Simulation summary

Within WC, Nb2AsP (space group Cm) is found to have a density of states within about 0.4 eV of the Fermi level of 0.269 states/eV per atom.
Within r2SCAN, Sn4ZnS5 (space group I4/mmm) (remark: doubtful: the gap is so narrow that the bands may be inverted) is found to have a hole mass (harmonic mean over directions) of 0.248 m_e.